First-principles data

At the GGA-PBEsol level, a neutral Al vacancy defect (Vac_Al) (5-fold site) in Ba2In5Al3 in P-4m2 (30-atom simulation cell, with respect to the elemental phases) shows a formation energy of 0.65 eV.
At the GGA-PBEsol level, a neutral Ag vacancy defect (Vac_Ag) in Ni2AgTe3 in P-3m1 (36-atom simulation cell, with respect to the elemental phases) shows a formation energy of 0.42 eV.